r2SCAN meta-GGA gives Mg at the Σ5 (310)[001] symmetric tilt grain boundary of Cu (fcc) (Cu-site substitution, solute areal density 2.47 nm⁻²) a closest Mg-Cu approach of 2.68 Å, a Bader charge of the Mg solute of 1.60 e and an expansion normal to the boundary relative to the clean boundary of 0.09 Å.